First-principles data

optB88-vdW//r2SCAN+rVV10 gives the reaction OH* + BuSH → SBu* + H2O (BuSH = butanethiol) on amorphous SiO2 with 4.1 OH per nm² (1.45 nm² cell) (remark: r2SCAN+rVV10 missed its lab check on barriers; one patch of a glass that a learned potential made; the slab has a lower form) a transition-state energy relative to the adsorbed state of 1.62 eV and a TS energy relative to separated reactants of 0.47 eV.
HSE06-D3(BJ)//r2SCAN+rVV10 predicts that the reaction N-H* + InMe3 → N-InMe2* + CH4 (first ligand exchange) on Si(100)-(2×1):NH2,H with one NH2 and one H per dimer and the NH2 groups aligned along one side of the row (lateral cell area of 1.18 nm²) (remark: r2SCAN+rVV10 missed its lab check on barriers) has a forward reaction barrier from the adsorbed state of 1.09 eV, a transition state energy with respect to the isolated reactants of 0.07 eV and a barrier for the back reaction of the adsorbed products of 1.73 eV.
ωB97M-V//r2SCAN+rVV10 gives the reaction Cl* + H* → HCl(g) (recombinative desorption) at the two atoms of one dimer (Ge-Cl and Ge-H) on Si(001)-(2×1) with its surface layer replaced by Ge, otherwise H-covered (lateral cell area of 2.36 nm²) (remark: r2SCAN+rVV10 missed its lab check on barriers; no saddle was found) a forward activation energy of 2.29 eV.
r2SCAN+rVV10 predicts that the reaction N-H* + SiCl4 → N-SiCl3* + HCl on non-crystalline Si3N4 with 4.3 surface NH2 and 4.3 surface NH per square nanometer (slab cell with a surface area of 1.16 nm²) (remark: this method missed its lab check on barriers; includes a surface proton's move; its edge-sharing tetrahedra may be unusually reactive; one patch of a glass that a learned potential made; the slab has a lower form) has a transition-state energy relative to the adsorbed state of 0.69 eV.
HSE06-D3(BJ)//r2SCAN+rVV10 gives the reaction C3H7Cl2OSi* + H* → C3H8Cl2OSi at a full inhibitor layer of trichloro(propyl)silane (bound by Si(nPr)Cl3 + H* → SiC3H7Cl2* + HCl; 2.7 per nm²) on OH-terminated amorphous Al2O3 (7.2 OH nm⁻²) (slab cell with a surface area of 1.11 nm²) (remark: r2SCAN+rVV10 missed its lab check on layers' densities and losses; one patch of a glass that a learned potential made; the slab has a lower form) a barrier height of 0.78 eV, a reaction energy ΔE, products in the adsorbed state of 0.76 eV, an overall reaction energy to the desorbed, non-interacting products of 1.91 eV and an energy of desorption of the volatile product of 1.15 eV.